## InAs (F-43m) with Se on 1.56% of the As sites (2.8×10²⁰ cm⁻³), periodic array of neutral dopants, at the undoped r2SCAN+rVV10 lattice, no spin-orbit coupling
TASK on r²SCAN geometries results
remark: the same calculation in HSE06 missed its lab check
theoretical host band gap change from the same number of free electrons alone (jellium countercharge, no dopant atoms): -0.011 eV

## SiH2Me2 adsorbed on hydroxylated α-Al2O3(0001), with 15.3 bridging OH per nm², adsorbed as the whole molecule, 0.73 per square nanometre
ωB97M-V//r²SCAN+rVV10 results
remark: not checked against measurements
adsorption energy E_ads (negative = exothermic): -0.44 eV

## reaction Mo((CH3)3CN)2(N(CH3)2)2* → Mo((CH3)3CN)2(N(CH3)2)* + N(CH3)2* on Mo(321)
rev-vdW-DF2 results
remark: this method missed its lab check
intrinsic activation energy of the surface step, from the adsorbed reactant: 0.18 eV
apparent activation energy relative to the gas-phase reactant: -4.43 eV

## the aqueous oxidation of the Si-Sn bond of SiH2(OH)-SnH3 (a cluster model of SiGeSn) by peracetic acid, 3 further explicit waters, etchant at 1 mol/L, multistep oxidation
r²SCAN-D4/SMD//B3LYP-D4 results
remark: this method missed its lab check; the change with temperature is unreliable
lg(k/s⁻¹) per bond from Eyring theory at 80 °C and c(etchant) = 1 mol/L: 4.0

## amorphous In-Ga-Zn oxide (In:Ga:Zn = 4:1:1), In atom (bonded to 5 O at 2.05 to 2.30 Å), defect-free, quenched sample 4
LAK on r²SCAN geometries results
remark: such values missed their lab check, which had only other elements; a learned potential made the glass; the sign means little, as η is near 1
¹¹⁵In quadrupolar coupling constant C_Q: 272 MHz

## gaseous Ni(CO)3(PMe3), name: tricarbonyl(trimethylphosphine)nickel
binary-encounter-Bethe (BEB) theory on Hartree-Fock orbitals with an ωB97M-V threshold results
remark: not checked against measurements; its ionization threshold is unsure; Hartree-Fock's electronic state may differ from DFT's
maximum total electron ionization cross section σ_max: 21.6 Å²
peak position of the electron-impact ionization cross section: 92 eV

## amorphous SiO₂ with 4.1 OH/nm², reaction Ru(tmm)(CO)3 → Ru(tmm)(CO)2* + CO (Ru(tmm)(CO)3 = tricarbonyl(trimethylenemethane)ruthenium) at a full inhibitor layer of butyl(dimethylamino)dimethylsilane (bound by SiMe2(nBu)(NMe2) + H* → SiC6H15* + C2H7N; 2.1 per nm²), less one molecule per cell,, supercell area of 1.45 nm²
rev-vdW-DF2//r²SCAN+rVV10 results
remark: not checked against measurements; one patch of a glass that a learned potential made; the slab has a lower form
TS energy relative to separated reactants: 1.22 eV
activation energy Ea referenced to the adsorbed state: 1.79 eV
shift of the transition-state energy by the inhibitor, inhibited less uninhibited surface, each at its best site: 0.13 eV
energy change of reaction from isolated reactants to adsorbed products: 1.00 eV
overall reaction energy, separated reactants to separated products: 1.16 eV

## substitutional F at the O site in a-InGaZnO with In:Ga:Zn = 1:3:6, O site originally coordinated by Ga (1.82 Å) and two Zn (1.87 and 1.94 Å)
HISS results
remark: a learned potential made the glass; not checked against measurements; one site in one model
ΔE for filling V_O with ½F₂ (q = 0 → +1, EF = E_CBM, negative if favorable): -3.49 eV
ΔE for filling V_O with ½F₂ (q = +2 → +1, EF = E_CBM, negative if favorable): -5.42 eV

## amorphous Zn2SiO4, reaction Si-O + HF → Si-F + H-O of one molecule with one Si-O bond, at one 1.64 Å bond picked for a low transition state, with the attacked Si bonded to 4 O, and the leaving O to 1 Si and 2 Zn at angles of 108° and 125° to the bond, before the molecule comes
r²SCAN+rVV10 results
remark: a learned potential made the glass
Bader charge on the attacked Si atom: 3.22 e
q_Bader(leaving O): -1.46 e

## HCN* on tetragonal MoSi₂(110) (Mo/Si termination)
optB88-vdW//rev-vdW-DF2 results
remark: the same calculation in rev-vdW-DF2 missed its lab check on binding energies
adsorption free energy in the harmonic approximation at 200 °C and 10 Pa: -0.85 eV
adsorption free energy in the harmonic approximation at 300 °C and 10 Pa: -0.58 eV
adsorption free energy in the harmonic approximation at 400 °C and 10 Pa: -0.32 eV

## La_Hf–V_O pair at the 180° domain wall lying in the (110) plane of the polar o-phase (Pca2₁) of Hf₀.₅Zr₀.₅O₂, tetragonal pattern flipped across the wall, polar layers lined up, alternating cation planes stacked along c, complex in the +1 charge state occupying (0, 0, 0) and (0.25, -0.25, 0.25) of the nonpolar parent structure, 3-coordinated oxygen site, one complex every 74 Å² of wall
r²SCAN+rVV10 results
remark: the defect changes its form as the wall passes
distance from La to its nearest bonded neighbour at the lowest-energy domain-wall site: 2.19 Å
Bader charge on La at the lowest-energy domain-wall site: 2.14 e
d_min(La) in the preferred domain: 2.19 Å
net Bader charge of La in the lower-energy domain: 2.11 e

## Si-terminated bare CoSi₂(111) surface (outermost trilayer Si-Co-Si), surface Si atom (bonded to 3 Co, and to N of the adsorbate; 0.2 Å above the adsorbate-free surface's top heavy atom) beside intact adsorbed trisilylamine, adsorption density 0.91 nm⁻²
r²SCAN+rVV10 results
remark: at best metastable, as a reacted form is lower
smallest bonded Si–Co distance: 2.29 Å
largest bond length d(Si–Co): 2.30 Å
surface–adsorbate Si–N bond length: 2.04 Å

## dissociation of gaseous Ga(SiCl₃)Cl₂ into GaCl₂ and SiCl₃
PBE0-D3(BJ)//ωB97X-D3(BJ) results
remark: not checked against measurements
bond strength (BDE, 0 K): 2.76 eV

## Mg-doped antipolar orthorhombic Pbca ZrO₂ with 3.12% Mg on the cation sites and 1.56% charge-compensating O vacancies on the O sites, lattice-matched to the polar phase's (111) plane under -1% biaxial strain, own minimum-energy orientation, cation disorder from a single Zr₃₁MgO₆₃ SQS
HSE06 on r²SCAN+rVV10 geometries results
remark: not checked against measurements
highest occupied level relative to that of the polar Pca2_1 film, aligned at the anions: -0.10 eV
conduction band edge relative to that of the polar Pca21 film, with levels aligned at the anions: -0.01 eV

## loss of H⁺ from [Cd(H₂PO₄)(H₂O)₅]⁺ to give [Cd(HPO₄)(H₂O)₅] in water, ligand, in any protonation state: phosphate
r²SCAN-D4/SMD//B3LYP-D4 with no outer waters and a literature proton hydration energy results
remark: the same calculation in ωB97M-V/SMD missed its lab check; the method's mean absolute error on like measurements is 4.0 log units
acidity constant pK_a at 25 °C: 6.3

## aqueous species Zn(NH₂OH)(OH)(H₂O)₄⁺, octahedral, singlet, ligand bound by 1 amine N, protonated at O on N; ligand, in any protonation state: hydroxylamine
B3LYP-D4/C-PCM with no outer waters results
largest harmonic wavenumber: 3829 cm^-1

## polar orthorhombic hafnium dioxide (Pca2₁), Mg substituting for Hf neighboring N substituting for O, most stable configuration of each charge state
hybrid DFT (HSE06) results
remark: the supercell may bias an open shell's anisotropy; not checked against measurements
formation energy relative to the unstrained crystal at -1.5% hydrostatic volume strain, charge +2, Fermi energy at the valence band edge: 68 meV
formation energy relative to the unstrained crystal at +1.5% hydrostatic volume strain, charge +2, Fermi energy at the valence band edge: -88 meV
formation energy at -2% (001) biaxial strain relative to the unstrained crystal, charge state +2, Fermi level at the valence band maximum: 96 meV
formation energy at +2% (001) biaxial strain relative to the unstrained crystal, charge state +2, Fermi level at the valence band maximum: -176 meV
formation energy change ΔE_form at the VBM for defect charge +2 (uniaxial stress ∥ [100], -1% strain): 13 meV
formation energy change ΔE_form at the VBM for defect charge +2 (uniaxial stress ∥ [100], +1% strain): -18 meV

## TiHF* → TiH* + F* on N/Ti-terminated TiN(100)
harmonic transition-state theory on r²SCAN+rVV10//rev-vdW-DF2 results
remark: the same calculation in rev-vdW-DF2 missed its lab check on barriers
log10 kf(200 °C) in s⁻¹: -4.7
log10 kf(300 °C) in s⁻¹: -1.7
log10 kf(400 °C) in s⁻¹: 0.4
log10(k_rev/s⁻¹) at 300 °C, per site at unit coverages: 10.1

## clean Si(001)-2×1, with its top two layers of Ge, reaction Ge2H6(g) → GeH3* + GeH3* (dissociative adsorption; the two halves go to facing atoms of two dimer rows) at whichever two nearby dimer atoms give the lowest path (bare Ge and bare Ge), 2.36 nm² cell
transition-state theory on HSE06-D3(BJ)//r²SCAN+rVV10 results
remark: r2SCAN+rVV10 missed its lab check on barriers
log10 of the rate coefficient in s⁻¹ for crossing the barrier out of the adsorbed state at 800 °C: 9.1
log10 of the rate coefficient in s⁻¹ for crossing the barrier out of the adsorbed state at 1000 °C: 9.6

## Cu₂O(100) with bridging OH at an areal density of 5.6/nm², standing in for copper's native oxide, reaction O-H* + Ru(tmm)(CO)3 → O-Ru(CO)3(tmm·H)* (Ru(tmm)(CO)3 = tricarbonyl(trimethylenemethane)ruthenium) at a full inhibitor layer of acetic acid (bound by AcOH + OH* → C2H3O2* + H2O; 5.6 per nm²), less one molecule per cell,, 1.43 nm² periodic slab, gas held at 10 Pa
transition-state theory on optB88-vdW//r²SCAN+rVV10 results
remark: not checked against measurements; other bonds change too; the product can fall back, so it assumes a further step that takes 1 s; with estimated vibrations
log10 of the net rate per site in s⁻¹ at 150 °C, for this reaction in the absence of competing ones: -22.4
log10 of the net rate per site in s⁻¹ at 250 °C, for this reaction in the absence of competing ones: -20.8
log10 of the net rate per site in s⁻¹ at 350 °C, for this reaction in the absence of competing ones: -19.6

## amorphous In-Ga-Zn oxide (In:Ga:Zn = 10:1:1), In atom (bonded to 6 O; 2.72 Å from the defect) at interstitial H (charge -1; as a hydroxyl; nearest metals In at 2.6 Å, Zn at 2.6 Å, In at 2.7 Å, In at 2.8 Å and Zn at 2.9 Å)
HSE06 on r²SCAN geometries results
remark: such values missed their lab check, which had only other elements; a learned potential made the glass; it may ionize in a larger cell; metals trap two of the electrons, and in HSE06 such forms are almost never as stable as charge +1
¹¹⁵In quadrupolar coupling constant C_Q: 191 MHz

## rutile TiO2 with 1 Al for Ti and 1 P for Ti in 8 formula units, lowest arrangement found, stress-free, space group P1, the ideal rutile cell's axes a ≤ b
DFT (PBEsol) results
remark: not checked against measurements; undoped rutile TiO2 comes out much too soft; includes local shifts around the defects
mean polar displacement Δ_Ti along a: 0.039 Å
average polar displacement of Ti along b: 0.045 Å
mean Ti polar displacement along the c axis: 0.009 Å

## substitutional oxygen on the inner sulfur sublattice of a free-standing TiS₃ monolayer
hybrid DFT (HSE06) results
charge state with the lowest formation energy at midgap EF: 0.00 e
sole stable charge state: 0.00 e

## InGaZnO₄ in the amorphous state, O atom (neighbours Ga at 1.91 Å (which has 5 O), Zn at 2.11 Å (4 O), In at 2.12 Å (6 O), In at 2.44 Å (6 O)), sample 7, generated by quenching, no defect introduced, smeared by 1 eV, energy axis anchored to the peak position measured for ZnO
r²SCAN with half a core hole results
remark: such values missed their lab check; a learned potential made the glass
X-ray absorption onset E_onset at the O K edge (0.25 Mb criterion): 531.79 eV
absorption-weighted mean photon energy ⟨E⟩ at the O K edge from 528 to 548 eV: 538.40 eV
O K-edge XAS peak position (1st of 2 peaks): 536.5 eV
E_peak (O K-edge XAS, 2nd of 2 peaks): 544.6 eV